First-principles data

r2SCAN predicts that Ca$_{3}$Ir$_{4}$Sn$_{13}$ in #223 has a shear modulus G of 34.1 GPa, a Young modulus of 90.3 GPa, a Poisson's coefficient ν of 0.32, a crystal density of 8.68 g cm⁻³, a bulk modulus B of 85.7 GPa and a universal anisotropy index (5G_V/G$_{R}$ + K$_{V}$/K$_{R}$ − 6) of 0.76.
r2SCAN gives CaIr4Sb12 in Im-3 a shear modulus G of 56.8 GPa, a Young modulus of 144 GPa, a Poisson's coefficient ν of 0.26, a crystal density of 9.07 g cm⁻³, a bulk modulus B of 102 GPa and a universal anisotropy index (5G_V/G$_{R}$ + K$_{V}$/K$_{R}$ − 6) of 0.31.